{"compound": "hexagonal Tm3Mg3ZnGa2", "space_group": "P-62m", "method": "r²SCAN", "bulk elastic modulus [GPa]": 66}
{"compound": "orthorhombic Ba3Sc(CO3)F7", "space_group": "Cmcm", "method": "an estimate of Ce³⁺'s light (r2SCAN+U ΔSCF and a learned potential's force constants, scaled to measurement)", "estimated Ce³⁺ 5d–4f photoluminescence (PL) energy [eV]": 4.13}
{"compound": "monoclinic VSe2I2", "space_group": "C2/m", "system": "(021) face", "method": "r²SCAN", "surface energy per unit area [J m-2]": 0.05}
{"compound": "tetragonal Fe4Ga", "space_group": "I4/m", "method": "r²SCAN", "formation energy [eV per atom]": -0.04}
{"compound": "orthorhombic LaPd", "space_group": "Cmcm", "system": "(111) face", "method": "r²SCAN", "surface energy per unit area [J m-2]": 0.87}
{"compound": "tetragonal La2SnO", "space_group": "P4/nmm", "system": "(001) face", "method": "r²SCAN", "work function φ [eV]": 3.35}
{"compound": "PuFeAl4", "space_group": "Pmma", "system": "(102) surface", "method": "r²SCAN", "work function φ [eV]": 3.79}
{"compound": "hexagonal Ba4Al5", "space_group": "P63/mmc", "method": "r²SCAN", "remark": "the magnetic order is undecided", "net magnetization [μ_B/atom]": 0.09}
{"compound": "Sc3SiN2", "space_group": "P63/mmc", "method": "r²SCAN", "average volume per atom [Å3/atom]": 13.8}
{"compound": "tetragonal ZrCuGe2", "space_group": "P4/nmm", "system": "(103) face", "method": "r²SCAN", "surface energy per unit area [J m-2]": 1.53}
{"compound": "Zn2SiO4-III", "space_group": "Pnma", "method": "r²SCAN", "r2SCAN full-QHA average linear CTE at 300 K [10⁻⁶/K]": 2.3, "proportion of the positive part of the thermal expansion coefficient α at 300 K cancelled by phonons with Grüneisen parameter γ < 0, from the r2SCAN functional [%]": 42, "observed": "Zn2SiO4 (R-3): linear thermal expansion coefficient = 3.18 10⁻⁶/K (298 to 1273 K)"}
{"compound": "triclinic BaPdP2O7", "space_group": "P-1", "system": "(001) face", "method": "r²SCAN", "ionization energy [eV]": 7.19}
{"compound": "monoclinic Zr5MoN6", "space_group": "C2/m", "system": "(131) face", "method": "r²SCAN", "work function φ [eV]": 2.24}
{"compound": "ZrCo2B2", "space_group": "I4/mmm", "method": "r²SCAN", "density [g/cc]": 7.50, "energy relative to the most stable decomposition products [meV atom⁻¹]": 25, "cohesive energy of the solid [eV per atom]": 6.12, "DOS at the Fermi level [per eV per atom]": 0.34}
{"compound": "orthorhombic LaCu5In", "space_group": "Pnnm", "system": "(120) face", "method": "r²SCAN", "surface energy per unit area [J m-2]": 1.36}
{"compound": "layered perovskite NaYTiO4", "space_group": "Pbcm", "method": "r²SCAN", "formation energy [eV per atom]": -3.27}